First-principles data

Sr8V6O19 (C2) | r²SCAN+U | shear modulus: 80 GPa | Young's modulus: 203 GPa
Ga8O18B4 (Cm) | r²SCAN+rVV10 | shear modulus: 71 GPa | Young's modulus: 183 GPa
SrFe4O7 (strontium iron oxide) (C2/c) | r²SCAN+U | shear modulus: 26 GPa | Young's modulus: 72 GPa
ScRhTiO6 (P312) | r²SCAN+U | shear modulus: 84 GPa | Young's modulus: 218 GPa
BaBe5P4 (barium beryllium phosphide) (P-1) | r2SCAN meta-GGA | shear modulus: 61 GPa | Young's modulus: 146 GPa
VMn2 (P-3m1) | r2SCAN meta-GGA | shear modulus: 55 GPa | Young's modulus: 139 GPa
SrRu2O6 (Pnma) | r2SCAN meta-GGA | shear modulus: 83 GPa | Young's modulus: 209 GPa
YO2 (I4/mmm) | r2SCAN meta-GGA | shear modulus: 83 GPa | Young's modulus: 212 GPa
intermetallic Ba2SrPb2Sn4 (Cmmm) | r²SCAN+rVV10 | shear modulus: 20 GPa | Young's modulus: 51 GPa
Gd2Ni2O5 (gadolinium nickel oxide) (P4/mmm) | r²SCAN+U | shear modulus: 58 GPa | Young's modulus: 153 GPa
Na2NiH6 (sodium nickel hydride) (Fm-3m) | r2SCAN meta-GGA | shear modulus: 19 GPa | Young's modulus: 47 GPa
intermetallic CrFeAl10 (P312) | r2SCAN meta-GGA | shear modulus: 69 GPa | Young's modulus: 165 GPa
intermetallic Li2CoNi6Ga3 (I4/mmm) | r2SCAN meta-GGA | shear modulus: 49 GPa | Young's modulus: 132 GPa
Co4Ni3B3 (cobalt nickel boride) (P63mc) | r2SCAN meta-GGA | shear modulus: 89 GPa | Young's modulus: 236 GPa
rutile vanadium(IV) oxide (P42/mnm) | r²SCAN+U | shear modulus: 130 GPa | Young's modulus: 336 GPa
Mo3Mn3C (Fd-3m) | r2SCAN meta-GGA | shear modulus: 125 GPa | Young's modulus: 305 GPa
hexagonal antiperovskite Ba3SbN (P63/mmc) | r2SCAN meta-GGA | shear modulus: 13 GPa | Young's modulus: 34 GPa
η-Nb3Fe3N (Fd-3m) | r2SCAN meta-GGA | shear modulus: 116 GPa | Young's modulus: 295 GPa
TiTaB4 (titanium tantalum boride) (Immm) | r2SCAN meta-GGA | shear modulus: 252 GPa | Young's modulus: 586 GPa
ScPdAs (scandium palladium arsenide) (Pnma) | r2SCAN meta-GGA | shear modulus: 60 GPa | Young's modulus: 156 GPa
iron orthotantalate (FeTaO4) (P2/c) | r²SCAN+U+rVV10 | shear modulus: 90 GPa | Young's modulus: 237 GPa
LiMnSe2 (lithium manganese selenide) (Fd-3m) | r2SCAN meta-GGA | shear modulus: 28 GPa | Young's modulus: 70 GPa
NaV3O5 (sodium vanadium oxide) (Cmcm) | r2SCAN meta-GGA | shear modulus: 82 GPa | Young's modulus: 210 GPa
VSCl (I41md) | r²SCAN+rVV10 | shear modulus: 29 GPa | Young's modulus: 73 GPa